When Ag2SiO3 (P21/c) is calculated with HSE06, the calculated smallest direct gap is 1.86 eV.